Computed values

Formula; Case; Method; Remark; Result
Al(CH3)3 adsorbate on Cu(111); -; RPBE//rev-vdW-DF2; the same calculation in rev-vdW-DF2 missed its lab check; "energy of adsorption (negative = exothermic) 0.27 eV; E_f [reference phases: Al(s), CH4(g), H2(g)] 2.37 eV"
[AgCl2]⁻(aq); linearly coordinated, singlet spin state; ωB97M-V/SMD//B3LYP-D4 with no outer waters; -; WBO(Ag–Cl) 0.33
non-crystalline In–Ga–Zn oxide with [In]:[Ga]:[Zn] = 1:2:1; "O atom (bonded to 2 Ga and 1 Zn; 3.53 Å from the defect) at an O vacancy holding one H (charge -1; as H on metal; the missing O was bonded to 1 In, 1 Ga and 1 Zn; nearest metals Ga at 1.7 Å, In at 2.1 Å, Zn at 2.5 Å, Ga at 2.9 Å and Ga at 3.1 Å)"; LAK on r2SCAN geometries; "such values missed their lab check; a learned potential made the glass; it may ionize in a larger cell; metals trap two of the electrons, and in HSE06 such forms are almost never as stable as charge +1"; electric quadrupole coupling constant C_Q of the O-17 nucleus 4.70 MHz
gas-phase dissociative ionization e⁻ + ZnMe(O2CH) → Zn(O2CH)⁺ + CH3 + 2 e⁻; -; B2GP-PLYP-D3(BJ)//ωB97X-D3(BJ); not checked against measurements; thermodynamic energy threshold E_thr at 0 K 11.34 eV